{"formula": "KYMnS3", "sg": "Cmcm", "xc": "r²SCAN+rVV10", "mean Bader charge on potassium atoms [e]": 0.84, "mean Bader charge on yttrium atoms [e]": 2.01, "mean Bader charge on manganese atoms [e]": 1.10, "mean Bader charge on sulfur atoms [e]": -1.32}
{"formula": "Ba5Sn2", "sg": "Ibam", "xc": "r²SCAN", "mean Bader charge on barium atoms [e]": 0.88, "mean Bader charge on tin atoms [e]": -2.21}
{"formula": "La3GeS2", "sg": "P-3m1", "xc": "r²SCAN+rVV10", "mean Bader charge on lanthanum atoms [e]": 1.60, "mean Bader charge on germanium atoms [e]": -1.81, "mean Bader charge on sulfur atoms [e]": -1.49}
{"formula": "C12H10N2PtS2", "sg": "C2/c", "xc": "r²SCAN+rVV10", "mean Bader charge on nitrogen atoms [e]": -1.26, "mean Bader charge on hydrogen atoms [e]": 0.08, "mean Bader charge on platinum atoms [e]": 0.51, "mean Bader charge on carbon atoms [e]": 0.13, "mean Bader charge on sulfur atoms [e]": -0.18}
{"formula": "Mn4Pd15Au", "sg": "P4/mmm", "xc": "r²SCAN", "mean Bader charge on manganese atoms [e]": 0.97, "mean Bader charge on palladium atoms [e]": -0.25, "mean Bader charge on gold atoms [e]": -0.17}
{"formula": "RbAgC2", "sg": "P4/mmm", "xc": "r²SCAN", "mean Bader charge on rubidium atoms [e]": 0.84, "mean Bader charge on silver atoms [e]": 0.27, "mean Bader charge on carbon atoms [e]": -0.56}
{"formula": "Ca2RhAl3", "sg": "P63/mmc", "xc": "r²SCAN", "mean Bader charge on calcium atoms [e]": 1.29, "mean Bader charge on rhodium atoms [e]": -2.88, "mean Bader charge on aluminum atoms [e]": 0.10}
{"formula": "La2IrSn4", "sg": "Amm2", "xc": "r²SCAN", "mean Bader charge on lanthanum atoms [e]": 1.47, "mean Bader charge on iridium atoms [e]": -1.50, "mean Bader charge on tin atoms [e]": -0.36}
{"formula": "TaV2InC2", "sg": "P63/mmc", "xc": "r²SCAN", "mean Bader charge on tantalum atoms [e]": 1.88, "mean Bader charge on vanadium atoms [e]": 1.19, "mean Bader charge on indium atoms [e]": -0.48, "mean Bader charge on carbon atoms [e]": -1.90}
{"formula": "La2PdAg", "sg": "Amm2", "xc": "r²SCAN", "mean Bader charge on lanthanum atoms [e]": 1.35, "mean Bader charge on palladium atoms [e]": -1.47, "mean Bader charge on silver atoms [e]": -1.23}
{"formula": "K2PtO2", "sg": "Cmc21", "xc": "r²SCAN", "mean Bader charge on potassium atoms [e]": 0.81, "mean Bader charge on platinum atoms [e]": 0.62, "mean Bader charge on oxygen atoms [e]": -1.11}
{"formula": "Ir3Si5", "sg": "P21/c", "xc": "r²SCAN", "mean Bader charge on iridium atoms [e]": -1.88, "mean Bader charge on silicon atoms [e]": 1.13}
{"formula": "PuIF", "sg": "P4/nmm", "xc": "r²SCAN+rVV10", "mean Bader charge on plutonium atoms [e]": 1.58, "mean Bader charge on iodine atoms [e]": -0.73, "mean Bader charge on fluorine atoms [e]": -0.85}
{"formula": "Au8Zn2Sn", "sg": "C2/m", "xc": "r²SCAN", "mean Bader charge on gold atoms [e]": -0.28, "mean Bader charge on zinc atoms [e]": 0.69, "mean Bader charge on tin atoms [e]": 0.85}
{"formula": "Na5LaMo4O16", "sg": "I41/a", "xc": "r²SCAN", "mean Bader charge on sodium atoms [e]": 0.90, "mean Bader charge on lanthanum atoms [e]": 2.28, "mean Bader charge on molybdenum atoms [e]": 2.72, "mean Bader charge on oxygen atoms [e]": -1.10}
{"formula": "C4H7BrINS2", "sg": "Cc", "xc": "r²SCAN+rVV10", "mean Bader charge on carbon atoms [e]": 0.19, "mean Bader charge on hydrogen atoms [e]": 0.08, "mean Bader charge on nitrogen atoms [e]": -1.27, "mean Bader charge on sulfur atoms [e]": 0.15, "mean Bader charge on iodine atoms [e]": 0.17, "mean Bader charge on bromine atoms [e]": -0.51}
{"formula": "Mn3Rh4Al", "sg": "Pmmm", "xc": "r²SCAN", "mean Bader charge on manganese atoms [e]": 0.82, "mean Bader charge on rhodium atoms [e]": -1.11, "mean Bader charge on aluminum atoms [e]": 1.98}
{"formula": "K2Ag2TeSe4", "sg": "C2/m", "xc": "r²SCAN+rVV10", "mean Bader charge on potassium atoms [e]": 0.80, "mean Bader charge on silver atoms [e]": 0.22, "mean Bader charge on tellurium atoms [e]": 0.92, "mean Bader charge on selenium atoms [e]": -0.74}
{"formula": "Ho3Ir3Ga8", "sg": "Immm", "xc": "r²SCAN", "mean Bader charge on holmium atoms [e]": 1.61, "mean Bader charge on iridium atoms [e]": -1.27, "mean Bader charge on gallium atoms [e]": -0.13}
{"formula": "Zr2CoB6", "sg": "Pbam", "xc": "r²SCAN", "mean Bader charge on zirconium atoms [e]": 1.78, "mean Bader charge on cobalt atoms [e]": 0.25, "mean Bader charge on boron atoms [e]": -0.64}
{"formula": "C13H14BrNO3", "sg": "C2", "xc": "r²SCAN+rVV10", "mean Bader charge on carbon atoms [e]": 0.31, "mean Bader charge on hydrogen atoms [e]": 0.07, "mean Bader charge on oxygen atoms [e]": -1.17, "mean Bader charge on nitrogen atoms [e]": -1.24, "mean Bader charge on bromine atoms [e]": -0.18}
{"formula": "FrZnSbTe3", "sg": "Cmcm", "xc": "r²SCAN+rVV10", "mean Bader charge on francium atoms [e]": 0.78, "mean Bader charge on zinc atoms [e]": 0.55, "mean Bader charge on antimony atoms [e]": 0.71, "mean Bader charge on tellurium atoms [e]": -0.68}
{"formula": "SrMnAl9", "sg": "P63/mmc", "xc": "r²SCAN", "mean Bader charge on strontium atoms [e]": 1.33, "mean Bader charge on manganese atoms [e]": -4.03, "mean Bader charge on aluminum atoms [e]": 0.30}
{"formula": "TiMoFe4", "sg": "F-43m", "xc": "r²SCAN", "mean Bader charge on titanium atoms [e]": 1.40, "mean Bader charge on molybdenum atoms [e]": -0.01, "mean Bader charge on iron atoms [e]": -0.35}
{"formula": "LiBBr4", "sg": "P-42c", "xc": "r²SCAN+rVV10", "mean Bader charge on lithium atoms [e]": 0.89, "mean Bader charge on boron atoms [e]": 1.52, "mean Bader charge on bromine atoms [e]": -0.60}
{"formula": "Ra(XeF2)5(AsF6)2", "sg": "Fmmm", "xc": "r²SCAN", "mean Bader charge on radium atoms [e]": 1.85, "mean Bader charge on arsenic atoms [e]": 3.27, "mean Bader charge on xenon atoms [e]": 1.26, "mean Bader charge on fluorine atoms [e]": -0.67}
{"formula": "PuPO", "sg": "Cmcm", "xc": "r²SCAN", "mean Bader charge on plutonium atoms [e]": 2.01, "mean Bader charge on phosphorus atoms [e]": -0.72, "mean Bader charge on oxygen atoms [e]": -1.28}
{"formula": "Ra2YAg5S6", "sg": "C2/m", "xc": "r²SCAN", "mean Bader charge on silver atoms [e]": 0.33, "mean Bader charge on radium atoms [e]": 1.52, "mean Bader charge on yttrium atoms [e]": 2.04, "mean Bader charge on sulfur atoms [e]": -1.13}
{"formula": "Sr2GaSi2", "sg": "C2/m", "xc": "r²SCAN", "mean Bader charge on strontium atoms [e]": 1.32, "mean Bader charge on gallium atoms [e]": -0.58, "mean Bader charge on silicon atoms [e]": -1.03}
{"formula": "CsCaScF6", "sg": "Imma", "xc": "r²SCAN", "mean Bader charge on cesium atoms [e]": 0.95, "mean Bader charge on calcium atoms [e]": 1.68, "mean Bader charge on scandium atoms [e]": 2.25, "mean Bader charge on fluorine atoms [e]": -0.81}
{"formula": "NbWB", "sg": "Cmcm", "xc": "r²SCAN", "mean Bader charge on niobium atoms [e]": 1.21, "mean Bader charge on tungsten atoms [e]": -0.17, "mean Bader charge on boron atoms [e]": -1.04}
{"formula": "NiIrS4", "sg": "P21/c", "xc": "r²SCAN", "mean Bader charge on nickel atoms [e]": 0.79, "mean Bader charge on iridium atoms [e]": 0.62, "mean Bader charge on sulfur atoms [e]": -0.35}